Simulation summary

An In atom (with a share of the trapped electrons; neighbours O at 2.09, 2.13 and 2.36 Å; nearest metal In at 2.74 Å; 2.5 Å from the defect) at an O vacancy holding one H (charge -1; as H on metal; the missing O was bonded to 2 In and 2 Zn; nearest metals Zn at 1.9 Å, In at 2.0 Å, In at 2.5 Å, Zn at 2.8 Å and In at 3.5 Å) in amorphous InGaZnO4 (cooled at 270 K/ps) was studied in LAK on r2SCAN geometries (remark: such values missed their lab check, which had only other elements; a learned potential made the glass; metals trap two of the electrons, and in HSE06 such forms are almost never as stable as charge +1; includes a lasting rearrangement of the glass), where its ¹¹⁵In nuclear quadrupole coupling constant (C_Q) equals -416 MHz and its η (EFG) equals 0.79.